When a free-standing 0.66 nm thick (101) film of Pt2Si (space group I4/mmm) (6 atomic layers, both faces Pt-terminated and cut 0.82 Å above the next Si layer, 300 K, current along [1-1-1]) is calculated with DFT (r2SCAN) (remark: not checked against measurements), the Sharvin conductance per unit width with E_F shifted by -0.2 eV is 4.08 G₀/nm, the Sharvin conductance per unit width with E_F shifted by -0.1 eV is 4.17 G₀/nm, the Sharvin conductance per unit width with E_F shifted by +0.1 eV is 4.27 G₀/nm and the Sharvin conductance per unit width with E_F shifted by +0.2 eV is 4.71 G₀/nm. We ran DFT (r2SCAN) on an O atom (bonded to 1 Ga and 3 Zn; 3.04 Å from the defect) at an O vacancy holding one H (charge -1; as H on metal; the missing O was bonded to 1 Ga and 3 Zn; nearest metals Ga at 1.8 Å, Zn at 2.1 Å, Zn at 2.2 Å, Zn at 2.8 Å and Zn at 3.2 Å) in amorphous gallium zinc oxide with an atomic Ga:Zn ratio of 1:2 (remark: such values missed their lab check; a learned potential made the glass; metals trap two of the electrons, and in HSE06 such forms are almost never as stable as charge +1) and found that its ¹⁷O C_Q is -2.04 MHz and its η (EFG) is 0.71. When an O atom (bonded to 2 Ga and 1 Zn; 3.40 Å from the defect) at an O vacancy with one H 4.2 Å away (charge -1; as H on metal; the missing O was bonded to 1 Ga and 3 Zn; the metals nearest to the vacant site are Zn at 1.4 Å, Zn at 1.4 Å, Zn at 1.6 Å, Zn at 3.4 Å and Zn at 3.4 Å) in amorphous phase of In-Ga-Zn-O with 1:3:6 cation stoichiometry is calculated with HSE06 on r2SCAN geometries (remark: such values missed their lab check; a learned potential made the glass; metals trap two of the electrons, and in HSE06 such forms are almost never as stable as charge +1), the ¹⁷O C_Q is 5.22 MHz. When gaseous GeH2(OMe)2 (name: dimethoxygermane) is calculated with binary-encounter-Bethe (BEB) theory on G0W0 levels//ωB97X-D3(BJ) (remark: not checked against measurements), the total electron-impact ionization cross section at 100 eV is 13.3 Å², the total electron-impact ionization cross section at 200 eV is 10.7 Å², the total electron-impact ionization cross section at 500 eV is 6.36 Å² and the total electron-impact ionization cross section at 1000 eV is 3.87 Å². When the V_Al–S complex in tetragonal AlTiN2 (space group I41/amd) (2 N adjacent to S, one Ti atom relocated from its regular position to one of the Al sites) is calculated with RPBE on rescaled r2SCAN geometries (remark: not checked against measurements; the small cell strains the interstitial, raising its energy; the lone vacancy reconstructs, with one Ti atom moved from its own site to a site of Al), the E_b of interstitial S to the vacancy (no ZPE, E_b > 0 for attraction) is 0.99 eV and the trapping energy of interstitial sulfur at the vacancy (positive if trapping is favourable, including r2SCAN zero-point energy) is 1.00 eV. We ran B3LYP-D4/C-PCM on the first transition state in the aqueous cleavage of the Zr-O bond of Zr(OH)3-OZr(OH)3 (a cluster model of ZrO2) by HF2⁻ (1 further explicit water, etchant at 1 mol/L, a path on which the metal first binds the new group; at this point: Zr-F forms) and found that its internuclear distance of the scissile Zr–O bond to the leaving group is 1.972 Å, its magnitude of the unstable-mode frequency is 77 1/cm, its Zr···F distance for the bond being formed is 3.167 Å and its ∠(incoming group···central atom–leaving group) is 74 °. We ran DFT (r2SCAN) on one impact of a neutral 35 eV Ar atom on clean amorphous InGaZnO4 surface (normal incidence, aimed at a point 0.1 Å from the middle of the widest gap between the top atoms, trajectory passing 1.13 Å from O 1.8 Å below the top and 1.83 Å from Zn 2.4 Å below the top, slab at 0 K) (remark: not checked against measurements; one trajectory, not a mean; a learned potential made the glass) and found that its ΔE from the pre-impact slab and free projectile to the relaxed slab and everything that left it, at rest is 3.16 eV. We ran r2SCAN+rVV10 on the Ca adatom defect in free-standing monolayer WSe2 (2H phase) (remark: depends on the cell's size; such values missed their lab check) and found that its trap level E_t − E_v (0/−) is 2.01 eV, its trap depth E_c − E_t (0/−) is -0.31 eV and its CTL (0/-1) w.r.t. vacuum is -3.33 eV. When Cl on As's site in zinc-blende GaAs (space group F-43m) (net spin 0 μB at charge +2 and 1 μB at charge +1) is calculated with DD-r2SCAN (remark: one charge is never the lowest (negative U); such values missed their lab check), the lattice relaxation energy in charge state +2, starting from the relaxed structure of charge state +1 is 0.53 eV, the S (q = +2, from the q = +1 geometry) is 35, the ħω_eff, charge state q = +2, along the +2/+1 configuration coordinate is 15 meV, the ħω_eff, charge state q = +1, along the +2/+1 configuration coordinate is 13 meV and the FWHM at 0 K of the luminescence from hole capture by a centre of charge +1 is 0.22 eV. When a nitrogen interstitial in cubic ordered Ga0.75Al0.25P (space group P-43m) (ordered alloy, under the most favorable growth conditions for the defect, Δμ_N = -1.76 eV relative to the elemental phase) is calculated with r2SCAN with HSE06 band edges (remark: a lower state may be missing; the defect may not keep this charge in a larger cell; not checked against measurements), the energy of formation for net charge +3 with the electron chemical potential at the VBM is 4.04 eV. We ran r2SCAN+rVV10 on an isolated Zr atom adsorbed at the B-type ledge of Cu(111) (triangular microfacet geometry) (remark: this method missed its lab check on barriers; the adatom is metastable, as it's lower once it enters or rearranges the surface) and found that its upper-terrace diffusion barrier (hopping) is 0.032 eV, its diffusion barrier for hopping along the lower step edge is 0.208 eV, its step-edge crossing barrier for a downward hop, referenced to the adatom at the upper edge is 0.994 eV, its ESB for a descending hop (descent transition state relative to terrace transition state) is 0.962 eV, its exchange barrier for interlayer transport down the step, measured from the upper-edge site is 0.082 eV and its Ehrlich–Schwoebel barrier for exchange (step-descent saddle energy minus terrace saddle energy) is 0.050 eV. We ran DFT-PBEsol on the band of the Hf-Cl stretch of Cl bonded to Hf (one mode per cell) at the reacting site before the step HfCl3* → HfCl2* + Cl* (earlier: HfCl4 dissociates at its bond to Cl) on pristine m-ZrO2(-111) surface (computational cell 1.3 nm² in area) and found that its mean bond length ⟨r⟩ of the stretching bonds is 2.314 Å.